Calculated properties

Calculations on Cs$_{4}$IrO$_{5}$ (I4) with r2SCAN yield a distance to the convex hull of 35 meV per atom, an energy of cohesion of 3.69 eV per atom, a D$_{calc}$ of 5.76 g cm⁻³ and a ΔE$_{f}$ with SOC of -1.296 eV per atom.

Calculations on Tl$_{5}$At$_{2}$Br$_{3}$ (C2/m) with r²SCAN+rVV10 yield a mean net atomic charge of Tl from Bader analysis of 0.61 e, a mean net atomic charge of At from Bader analysis of -0.53 e and a mean net atomic charge of Br from Bader analysis of -0.66 e.